transition-state theory on r²SCAN+rVV10 run on methyl-functionalized amorphous SiO2 (model of SiOCH) with 2.8 Si-CH3/nm² and 1.4 OH/nm², reaction O-H* + benzaldehyde → O-(benzaldehyde·H)*, in-plane cell area 1.45 nm², pressure of the gas 10 Pa (remark: this method missed its lab check on sticking probabilities; a lower, reacted state exists; one patch of a glass that a learned potential made; the slab may have a lower form) finished: Arrhenius activation energy of the reaction from the adsorbed state at 250 °C = 1.57 eV, base-10 logarithm of the Arrhenius A factor for reaction from the adsorbed precursor state in s⁻¹ at 250 °C = 12.2, log10[k(250 °C)/s⁻¹] for the adsorbed precursor state reacting = -3.0, log10 of the reverse rate constant in s⁻¹ at 250 °C = 0.7, log10(forward TOF / s⁻¹) at 250 °C, without the back reaction = -9.2